DFT results

Calculations on perovskite SrTiO3 with 1 Bi for Sr and 1 Na for Sr in 8 formula units (lowest arrangement found, stress-free, space group P1, pseudocubic axes a ≤ b ≤ c) with GGA-PBEsol (remark: the same calculation in r2SCAN+rVV10 missed its lab check; functionals give different space groups; the cell is polar, so this may be a frozen ferroelectric's response; omits the quantum motion that keeps real SrTiO3 non-polar) yield a soft-mode frequency ωs in the a direction of 43 1/cm, a soft-mode frequency along the b axis of 25 1/cm, a polar soft-mode frequency ωSM along c of 65 1/cm, a soft-mode dielectric strength normalised to the sum over all polar phonons (E ∥ a) of 0.11, a proportion of the ionic dielectric response along b arising from the soft phonon of 0.17 and a soft-mode fraction of the ionic dielectric constant along c of 0.15. Calculations on perovskite BaTiO3 with 2 K for Ba and 2 Nb for Ti in 8 formula units (one quasi-random cell, stress-free, space group Cm, pseudocubic axes a ≤ b ≤ c) with r2SCAN+rVV10 (remark: this method missed its lab check; the cell is polar, so this may be a frozen ferroelectric's response) yield a soft-mode frequency ωs in the a direction of 90 1/cm, a soft-mode frequency along the b axis of 90 1/cm, a polar soft-mode frequency ωSM along c of 126 1/cm, a soft-mode dielectric strength normalised to the sum over all polar phonons (E ∥ a) of 0.28, a proportion of the ionic dielectric response along b arising from the soft phonon of 0.28 and a soft-mode fraction of the ionic dielectric constant along c of 0.13. Calculations on TiO2 in the rutile structure with Dy on 1 of the Ti sites and H on 1 of the interstitial sites in 16 formula units (most stable ordering identified (P1), optimized at zero stress, undistorted rutile axes labeled so that a ≤ b) with LDA (remark: the same calculation in r2SCAN+rVV10 missed its lab check; the rutile cell can't hold a distortion that may lower it; the cell is polar, so this may be a frozen ferroelectric's response; undoped rutile TiO2 comes out much too soft) yield a soft-mode frequency ωs in the a direction of 160 1/cm, a soft-mode frequency along the b axis of 62 1/cm, a polar soft-mode frequency ωSM along c of 68 1/cm, a soft-mode dielectric strength normalised to the sum over all polar phonons (E ∥ a) of 0.29, a proportion of the ionic dielectric response along b arising from the soft phonon of 0.16 and a soft-mode fraction of the ionic dielectric constant along c of 0.11.